Computed values

Crystal & Symmetry & System & Theory & Calculated minimum direct band gap [eV] & lab value \\
\hline
rutile hafnium oxide & P4$_{2}$/mnm & -3% biaxial strain in the (001) plane & HSE06@PBE & 5.780 & unstrained HfO2 (phase not stated): smallest direct gap 5.9 eV \\